First-principles data

crystal, theory, remark, result
P2₁/m Ta₂Se₃(101̄)/Pnnm OsSb₂(101), r2SCAN+rVV10 with HSE06 band edges, this method failed a lab check: a barrier's change between two metals on one substrate, electron barrier 0.62 eV; hole barrier 0.27 eV
P6/mmm CoSn(10-10) on Cmc21 Ca3Ti2O7(100), r2SCAN+rVV10 with HSE06 band edges, this method failed a lab check: a barrier's change between two metals on one substrate, electron barrier 0.85 eV; hole barrier 3.18 eV
monolayer ZrSe₂ contacted by Ga(010), r2SCAN+rVV10 with HSE06 band edges, "this method failed a lab check: a barrier's change between two contacts, against spectra", electron barrier 0.257 eV; hole barrier 0.785 eV
CaAl2 on diamond(001), r2SCAN with HSE06 band edges, this method failed its lab check, electron barrier 4.30 eV; hole barrier 1.00 eV
P6/mmm TaB₂(0001)/R3m InSe(0001), r2SCAN+rVV10 with HSE06 band edges, this method failed a lab check: a barrier's change between two metals on one substrate, electron barrier 0.57 eV; hole barrier 0.55 eV
Ag(111) on CaCO3(10−14) (calcite structure), r2SCAN+rVV10 with HSE06 band edges, -, electron barrier 3.66 eV
interface between W₅Si₃ and Ge(111), r2SCAN with HSE06 band edges, -, electron barrier 0.59 eV; hole barrier 0.07 eV
Al(111) bonded to YF₃(111) (β-YF3 structure), r2SCAN+rVV10 with HSE06 band edges, -, electron barrier 3.10 eV